Calculated properties

Crystal & Functional & Remark & Common logarithm of the high-pressure limiting rate coefficient in cm³ molecule⁻¹ s⁻¹ at 100 °C & Common logarithm of the high-pressure limiting rate coefficient in cm³ molecule⁻¹ s⁻¹ at 200 °C & Common logarithm of the high-pressure limiting rate coefficient in cm³ molecule⁻¹ s⁻¹ at 300 °C & Common logarithm of the high-pressure limiting rate coefficient in cm³ molecule⁻¹ s⁻¹ at 400 °C \\
\hline
the gas-phase ligand exchange B(CH3)3 + SiH3N(CH3)2 → B(CH3)2(N(CH3)2) + SiH3CH3 & transition-state theory with Eckart tunneling on CCSD(T)//ωB97X-D3(BJ) & not checked against measurements & -29.4 & -26.7 & -24.9 & -23.6 \\
bimolecular oxidative-addition reaction between Co(CO)3(g) and CH4(g) producing CoH(CH3)(CO)3(g) & transition-state theory with Eckart tunneling on r2SCAN-D4//ωB97X-D3(BJ) & the same calculation in ωB97M-V missed its lab check on rates; may be far slower at low pressure & -22.0 & -19.9 & -18.5 & -17.5 \\
homogeneous gas reaction Ta(CH3)3Cl2 + OH → Ta(CH2)(CH3)2Cl2 + H2O (abstraction route) & transition-state theory with Eckart tunneling on PW6B95-D3(BJ)//ωB97X-D3(BJ) & not checked against measurements; overstated, as the saddle lies below the reactants; the pair may be trapped as a complex & -9.7 & -10.2 & -10.6 & -10.8 \\
gas-phase reaction BH2CH3 + H2 → BH3 + CH4 & transition-state theory with Eckart tunneling on CCSD(T)//ωB97X-D3(BJ) & the same calculation in ωB97M-V missed its lab check on rates & -23.9 & -21.6 & -20.0 & -18.9 \\